DFT results

## RbKMgH4 in I4mm
DFT-PBEsol results
E_f: -0.28 eV atom⁻¹

## LaRhNiGa2(1 0 0) in P4/nmm, thickness t = 8.5 Å
BEEF-vdW results
remark: doubtful: it includes the strain energy of another functional's geometry
surface formation energy: 1.25 J/m²

## TiPdGe(11-20) in P-6m2, thickness t = 8.5 Å
DFT (LDA) results
vacuum work function: 4.70 eV

## Gd3CuO6(1 1 0) in P-1, thickness t = 5.9 Å
LDA+U+SOC results
total magnetic moment per atom: 2.08 Bohr magnetons per atom

## ScRhNiSi3 in C2/m
SCAN+rVV10 results
density of states within about 0.4 eV of the Fermi energy: 0.351 states/eV per atom

## Ta5NbS8 in Pm
DFT-r2SCAN results
ρ: 7.718 g/cm^3
⟨d_NN⟩: 2.477 Å
cell parameter a: 9.648 Å
length of lattice vector b: 3.342 Å
unit cell dimension c: 9.659 Å
cell angle beta (conventional cell): 120.0 deg

## Pb2Sn3HgTe6 in P-1, neutral Te vacancy defect (Vac_Te) (next to 2 Hg, 1 Pb and 3 Sn), vs. pure elements, 36 atoms/cell
r²SCAN+rVV10 results
remark: doubtful: it includes the strain energy of another functional's geometry
E_f: 0.74 eV

## Rb2FeI4 in P2_1, neutral Rb vacancy defect (Vac_Rb) (7-fold site), supercell size: 28 atoms
HSE06+SOC results
M_tot per cell: 16.94 Bohr magnetons
maximum site-projected spin moment: 3.846 Bohr magnetons
largest single-atom μ_orb (magnitude): 0.173 Bohr magnetons